Calculated properties

Si7C3Ge4 (R3m)
functional: r2SCAN meta-GGA
density of electronic states g(E) within roughly 0.4 eV on either side of the Fermi level: 0.106 states/eV per atom

NbSnS4 (P2/m), constrained to the VSnS4 lattice
functional: DFT (PBE)
density of electronic states g(E) within roughly 0.4 eV on either side of the Fermi level: 0.346 states/eV per atom

Fe3Co10Pt (P3m1)
functional: DFT (PBEsol)
density of electronic states g(E) within roughly 0.4 eV on either side of the Fermi level: 1.177 states/eV per atom
spin polarization ratio near the Fermi energy: -38.47 %
maximum site-projected spin moment: 2.352 Bohr magnetons

La3TiAl2O9 (P4/mmm)
functional: WC
density of electronic states g(E) within roughly 0.4 eV on either side of the Fermi level: 0.197 states/eV per atom
spin polarization ratio near the Fermi energy: 25.86 %
maximum site-projected spin moment: 0.395 Bohr magnetons

VSn3S8 (P2/m)
functional: DFT (PBEsol)
density of electronic states g(E) within roughly 0.4 eV on either side of the Fermi level: 0.332 states/eV per atom
spin polarization ratio near the Fermi energy: 45.27 %
maximum site-projected spin moment: 0.712 Bohr magnetons

Ti5Ga4 (P63/mcm), uniaxial strain ∥ [0001]: +1%
functional: r2SCAN meta-GGA
density of electronic states g(E) within roughly 0.4 eV on either side of the Fermi level: 0.996 states/eV per atom
ΔE vs. the undeformed cell: 0.748 meV/atom
uniaxial stress (tension positive): 1.878 GPa

WZrGe2Si2 (Amm2)
functional: DFT-LDA
density of electronic states g(E) within roughly 0.4 eV on either side of the Fermi level: 0.341 states/eV per atom

ordered NbS0.25Se1.75 (P3m1), -3% biaxial strain parallel to (0001)
functional: rev-vdW-DF2
remark: doubtful
density of electronic states g(E) within roughly 0.4 eV on either side of the Fermi level: 0.682 states/eV per atom

PbSi5C3Ge3 (P3m1), external pressure of 8 GPa
functional: rev-vdW-DF2
remark: doubtful
density of electronic states g(E) within roughly 0.4 eV on either side of the Fermi level: 0.269 states/eV per atom

Mg10TlIn (C2), -1.2% biaxial strain in the (001) plane
functional: DFT (PBE)
density of electronic states g(E) within roughly 0.4 eV on either side of the Fermi level: 0.401 states/eV per atom
ΔE vs. the undeformed cell: 1.336 meV/atom
average of the two in-plane principal stresses (tension taken as positive): -0.768 GPa

ZrTi6PtSi8 (Pm), external pressure of 5 GPa
functional: DFT-LDA
density of electronic states g(E) within roughly 0.4 eV on either side of the Fermi level: 0.513 states/eV per atom

Ir3VO8 (Cmmm)
functional: DFT (PBE)
density of electronic states g(E) within roughly 0.4 eV on either side of the Fermi level: 0.469 states/eV per atom
spin polarization ratio near the Fermi energy: 18.38 %

Mn5C2 (C2/c)
functional: r2SCAN meta-GGA
density of electronic states g(E) within roughly 0.4 eV on either side of the Fermi level: 1.097 states/eV per atom

MnRuCo2Pt2Ni2 (P4/mmm), -1.2% biaxial strain parallel to (001)
functional: DFT (PBE)
density of electronic states g(E) within roughly 0.4 eV on either side of the Fermi level: 1.109 states/eV per atom
spin polarization ratio near the Fermi energy: -5.86 %
maximum site-projected spin moment: 3.337 Bohr magnetons
ΔE vs. the undeformed cell: 3.047 meV/atom
average of the two in-plane principal stresses (tension taken as positive): -3.340 GPa

Ag2Cd (P63/mmc)
functional: DFT (PBEsol)
density of electronic states g(E) within roughly 0.4 eV on either side of the Fermi level: 0.321 states/eV per atom

SiC (P3m1)
functional: SCAN
density of electronic states g(E) within roughly 0.4 eV on either side of the Fermi level: 0.203 states/eV per atom